Computed values

At the evGW0@r²SCAN level, orthorhombic YMoN₃ (Ama2, No. 40) shows a theoretical smallest direct gap of 2.466 eV and a median energy of the optical transitions of 6.280 eV.

At the HLE17 level, CsI3 (R-3m) shows an electron effective mass of 1.40 electron masses.

At the rigid-ion Morse (force field) level, tetragonal CaTiO₃ (uniaxial strain ∥ [110]: +0.75%) shows an energy relative to the unstrained cell of 0.405 meV/atom and a uniaxial stress, positive in tension of 1.524 GPa.

At the r2SCAN meta-GGA level, cubic MgNbFe₂ (Fm3̄m, No. 225) shows a theoretical band gap of 0.0 eV.

At the HSE06 hybrid DFT level, monoclinic Mg₂V₃O₈ (C2/m, No. 12) shows a largest spin moment on one atom of 0.983 μB.

At the DFT-LDA level, tetragonal FePtPdNi₅ (P4/mmm, No. 123) shows a density of states within about 0.2 eV of the Fermi level of 1.181 states/eV per atom, a spin polarisation near the Fermi level of -51.31 % and a largest spin moment on one atom of 2.735 μB.

At the DFT (PBEsol) level, hexagonal GaNbCN (P6̄m2, No. 187) (lattice fixed to that of ScNbCN) shows a density of states within about 0.2 eV of the Fermi level of 0.558 states/eV per atom.

According to r2SCAN meta-GGA, monoclinic CaZnV₂O₇ (C2, No. 5) has a formation energy of -2.6 eV per atom.

At the PBEsol+DMFT level, monoclinic FeCo₂Ge₄ (C2/m, No. 12) (+1.6% biaxial strain parallel to (001)) shows a largest lasting moment of a d shell in the paramagnet of 0.382 μB, a largest instantaneous moment of a d shell of 1.680 μB and a mass enhancement of the quasiparticles of 1.593.

According to r2SCAN meta-GGA, orthorhombic Ni₃AgCuGa₃ (Pmm2, No. 25) (8 GPa) has a density of states within about 0.2 eV of the Fermi level of 0.443 states/eV per atom.

At the M06-SX level, trigonal Zr₂Ni₄ZnAl (P3̄m1, No. 164) shows a volume of 14 Å³ per atom.

At the DFT (PBEsol) level, hexagonal Ti₆HfAl (P6̄m2, No. 187) shows a formation energy of -0.1 eV per atom.